We ran LDA on the (0 0 1) face of CoMg4 [C2/c] (3.9 Å film) and found that its average DOS within approximately ±0.2 eV of the Fermi level is 0.801 states/eV per atom, its spin polarisation near the Fermi level is -27.83 % and its maximum spin magnetic moment on a single atom is 0.894 μB.
We ran WC on the (110) surface of Hf2ZrNi [P4/mmm] (8.9 Å film) and found that its average DOS within approximately ±0.2 eV of the Fermi level is 1.042 states/eV per atom.